First-principles data

According to r2SCAN+rVV10, interstitial H near the interface of amorphous SiO2 on monolayer MoS2 (0.4 Å into the monolayer MoS2 from interface 2, bonded to 1 O at charge +1, bonded to 1 S at charge -1) (remark: one site in one model; a metastable level in HSE06; includes a wider rearrangement of the stack; the same calculation in HSE06 missed its lab check) has an ε(+1/0) − E_VBM (monolayer MoS2) of 1.71 eV.
At the HSE06+D3(BJ) level, a •O=Al2 center near the interface of a-Al2O3 with single-layer MoS2 (distance from interface 1 into the amorphous Al2O3: 1.3 Å) (remark: one site in one model; a metastable level; the defect moves or rebonds away from this site; this method missed its lab check) shows an ε(0/-1) − E_VBM (monolayer MoS2) of 0.37 eV.
According to TASK, a Mo vacancy near the interface of amorphous HfO2 on monolayer MoS2 (3.1 Å into the monolayer MoS2 from interface 2, at a site bonded to 6 S) (remark: one site in one model; the carrier is trapped on other atoms nearby; not converged with the cell's size; the same calculation in HSE06 missed its lab check) has an ε(+1/-1) − E_VBM (monolayer MoS2) of 0.70 eV and an ε(-1/-2) − E_VBM (monolayer MoS2) of 1.41 eV.
At the HSE06+D3(BJ) level, an N vacancy with added F near the interface of h-BN on monolayer MoS2 (1.8 Å into the h-BN from interface 1) (remark: one site in one model; a metastable level; includes a wider rearrangement of the stack; its depth differs with its charge; this method missed its lab check) shows an ε(+1/0) − E_VBM (monolayer MoS2) of 0.73 eV.